Computed values

* monoclinic HfO₂, Sn substituting for Hf (SnHf), charge +1, spin 1/2, about C1 symmetry, nucleus: O with 2 Hf at 2.05 to 2.08 Å and 1 Sn at 2.10 Å, 2.71 Å from the atom with the most spin: HSE06 a_iso(¹⁷O) -4.35 MHz, oxygen-17 anisotropic hyperfine constant b, defined by A∥ = a + 2b -6.93 MHz, ¹⁷O NQCC -1.70 MHz, EFG asymmetry parameter η 0.68, Voronoi spin population of the atom 0.037 electrons, integrated s spin density inside the atomic PAW sphere 0.001 electrons
* α-quartz SiO2 (P3221), Cu on Si's site, charge -2, spin 1/2, about C2 symmetry, nucleus: O with 2 Si at 1.61 to 1.65 Å, 4.4 Å from the atom with the most spin, mean of 2 alike: DD-PBE0 on HSE06 geometries a_iso(¹⁷O) -0.56 MHz, oxygen-17 anisotropic hyperfine constant b, defined by A∥ = a + 2b -0.34 MHz, ¹⁷O NQCC -4.99 MHz, Voronoi spin population of the atom 0.001 electrons